formula & functional & remark & result \\
\hline
glassy Ge$_{26}$Te$_{35}$Se$_{32}$S$_{7}$ & r²SCAN with HSE06's shift & a learned potential made the glass; this method failed a lab check: Tauc gap, between like materials & calculated E$_{g}$ (Tauc) 0.952 eV \\
amorphous Ge47Te53 & r²SCAN+rVV10 & a learned potential made the glass & density ρ 5.509 g cm⁻³; Young modulus 26.0 GPa; ⟨CN⟩ 2.93; average nearest-neighbor bond length 2.715 Å; formation energy 0.0622 eV/atom \\